DFT-PBE predicts that B2 MoTa (remark: doubtful: it includes the strain energy of another functional's geometry) has a ΔE_mix vs. Im-3m Mo and Im-3m Ta of -189.5 meV per atom.